Computed values

When K6MgBr8 (space group Fm-3m) (at 300 K) is calculated with r²SCAN+rVV10, the median free path (heat carriers) is 7.4 nm, the median speed (heat carriers) is 1.5 km/s and the median lifetime (heat carriers) is 4.8 ps.